With optB88-vdW, we obtain for CaSnS2 in P4/mmm (+3% biaxial strain in the (001) plane) a calculated band gap of 0.00 eV.